## Co3Pd2Ni2 in R3m, +1.6% biaxial strain in the (0001) plane
DFT (PBE) results
density of states within about 0.2 eV of the Fermi level: 1.358 states/eV per atom
spin polarisation near the Fermi level: -74.15 %
largest spin moment on one atom: 1.875 μB
energy relative to the unstrained cell: 7.280 meV/atom
mean in-plane stress, positive in tension: 5.579 GPa

## Ag3Al5 in P4/mmm, +3% biaxial strain in the (001) plane, other dimensions held
DFT (r2SCAN) results
density of states within about 0.2 eV of the Fermi level: 0.329 states/eV per atom
mean in-plane stress, positive in tension: 6.019 GPa

## nickel
AM05 results
density of states within about 0.2 eV of the Fermi level: 1.690 states/eV per atom
mean Fermi velocity: 2.812 10⁵ m/s
spin polarisation near the Fermi level: -79.57 %
shear modulus (Hill average): 108.2 GPa
Young's modulus (Hill average): 280.0 GPa
elastic constant C11: 315.7 GPa
lab value: shear modulus = 77 GPa (annealed), Young's modulus = 207 GPa (fcc, average), C11 = 245 GPa (fcc)

## zinc silicon nitride in #187
rVV10 results
density of states within about 0.2 eV of the Fermi level: 0.313 states/eV per atom
mean Fermi velocity: 4.203 10⁵ m/s

## PtMg2 in #225
WC results
density of states within about 0.2 eV of the Fermi level: 0.293 states/eV per atom
mean Fermi velocity: 9.667 10⁵ m/s

## BaYCuCoO5 in #99, uniaxial ε_[100] = +3%, ε⊥ = 0
DFT (PBE) results
density of states within about 0.2 eV of the Fermi level: 0.779 states/eV per atom
largest spin moment on one atom: 1.960 μB

## gamma-TiCu
DFT (r2SCAN) results
density of states within about 0.2 eV of the Fermi level: 0.559 states/eV per atom
mean Fermi velocity: 3.933 10⁵ m/s

## NiSi2 in Fm-3m, -0.8% biaxial strain in the (110) plane
DFT (r2SCAN) results
density of states within about 0.2 eV of the Fermi level: 0.265 states/eV per atom
mean Fermi velocity: 6.576 10⁵ m/s

## GaBAsSb in #160, using the InBAsSb cell parameters
r²SCAN+rVV10 results
density of states within about 0.2 eV of the Fermi level: 0.351 states/eV per atom
mean Fermi velocity: 6.989 10⁵ m/s

## NbMoCSi in #160, -3.6% (11-20) biaxial strain, out-of-plane dimension fixed
DFT (PBEsol) results
density of states within about 0.2 eV of the Fermi level: 0.798 states/eV per atom
mean Fermi velocity: 3.731 10⁵ m/s
energy relative to the unstrained cell: 57.57 meV/atom
mean in-plane stress, positive in tension: -20.87 GPa

## Ni5AuSn2 in #38, -1.5% uniaxial strain parallel to [010]
DFT (PBEsol) results
density of states within about 0.2 eV of the Fermi level: 0.575 states/eV per atom
energy relative to the unstrained cell: 1.458 meV/atom
uniaxial stress, positive in tension: -2.450 GPa

## PtNiSi2 in #31, -0.8% (100) biaxial strain
DFT (PBE) results
density of states within about 0.2 eV of the Fermi level: 0.278 states/eV per atom
energy relative to the unstrained cell: 1.102 meV/atom
mean in-plane stress, positive in tension: -1.769 GPa